Calculated properties

A calcium–zirconium defect pair (Ca_Y–Zr_Y) in bixbyite Y2O3 (charge -1, spin 1/2, on the Y site with 6 O at a mean 2.28 Å and the Y site with 6 O at a mean 2.28 Å, about C1 symmetry, nucleus: Zr with 6 O at 2.14 to 2.29 Å, part of the defect and with the most spin) was studied in HSE06 (remark: hardly checked against measurements for such a metal; the isotropic part lacks core polarization), where its ⁹¹Zr anisotropic hyperfine coupling constant b (A∥ = a + 2b) equals -9.61 MHz.
A chlorine–hydrogen defect pair (Cl_O–H_i) in monoclinic ZrO2 (charge -1, spin 1/2, on the O site with 3 Zr at a mean 2.09 Å, about C1 symmetry, nucleus: Zr with 7 O at 2.05 to 2.28 Å, 3.17 Å from the atom with the most spin) was studied in r²SCAN on HSE06 geometries (remark: hardly checked against measurements for such a metal; the orbital term is left out, and may be large; the isotropic part lacks core polarization; in a test radical the isotropic part was over 25% off the all-electron value), where its ⁹¹Zr anisotropic hyperfine coupling constant b (A∥ = a + 2b) equals -4.35 MHz.
A lanthanum–nitrogen defect pair (La_Zr–N_O) in ordered Hf0.5Zr0.5O2 (space group Pc, monoclinic) (polar orthorhombic phase, Hf and Zr in alternate (001) planes, charge +1, spin 1/2, on the O site with 2 Hf and 2 Zr at a mean 2.19 Å, about C1 symmetry, nucleus: Zr with 6 O at 1.97 to 2.25 Å and 1 N at 2.17 Å, 2.17 Å from the atom with the most spin) was studied in PBEsol on HSE06 geometries (remark: the isotropic part lacks core polarization), where its ⁹¹Zr anisotropic hyperfine coupling constant b (A∥ = a + 2b) equals 0.28 MHz.
A zirconium–zirconium defect pair (Zr_Al–Zr_Al) in AlN (charge +1, spin 1/2, about Cs symmetry, nucleus: Zr with 4 N at 2.04 to 2.09 Å, part of the defect and with the most spin, mean of 2 alike) was studied in HSE06 (remark: hardly checked against measurements for such a metal; the orbital term is left out, and may be large; the isotropic part lacks core polarization), where its ⁹¹Zr anisotropic hyperfine coupling constant b (A∥ = a + 2b) equals -25.5 MHz.
Within HSE06, a zirconium–copper defect pair (Zr_Hf–Cu_i) in monoclinic HfO2 (charge +2, spin 1/2, about C1 symmetry, nucleus: Zr with 7 O at 2.04 to 2.26 Å, part of the defect, 3.8 Å from the atom with the most spin) (remark: hardly checked against measurements for such a metal; the isotropic part lacks core polarization) is found to have a ⁹¹Zr anisotropic hyperfine coupling constant b (A∥ = a + 2b) of -0.73 MHz.